| compound | symmetry | system | method | remark | result |
|---|---|---|---|---|---|
| LaYCo | Immm, orthorhombic | +0.8% uniaxial strain along [100] | r²SCAN+rVV10 | - | atomic volume 25.6 A^3/atom |
| RbMgCl3 | Pm-3m, cubic | -1% biaxial strain in the (110) plane | PBEsol+D3 | - | energy difference ΔE with respect to the unstrained lattice 1.508 meV/atom; ⟨σ_∥⟩ (tension positive) -0.814 GPa |
| Ag3AlGa2S6 | P31m, trigonal | - | PBEsol | - | modulus of rigidity (Hill average) 29.59 GPa; Young's modulus (Voigt–Reuss–Hill average) 79.41 GPa; maximum zone-centre vibrational frequency of the computational cell 391.5 cm⁻¹; enthalpy of mixing ΔH_mix from the P3m1 end members AgAlS2 and AgGaS2 1.386 meV/atom; Poisson's ratio (Hill) 0.342; longitudinal wave velocity of the polycrystalline aggregate 4.871 km s⁻¹ |
| HfRuCu4 | F-43m | - | WC | - | theoretical E_g 0.00 eV |
| SnPb2SiO8 | Cmmm, orthorhombic | - | TM | doubtful: it includes the strain energy of another functional's geometry | formation energy per atom -1.53 eV atom⁻¹ |
| Ba2Zn4AlGaSn2 | Amm2 | - | HSE06 | - | compression modulus 48 GPa |
| B4N2PAs | P3m1, trigonal | - | GFN1-xTB (tight binding) | - | Debye temperature from elastic constants 972.9 K |
| Cu3O | P-31m, trigonal | - | r²SCAN+D4 | - | electronic DOS in a window of about ±0.2 eV centered on the Fermi energy 0.206 states/eV per atom |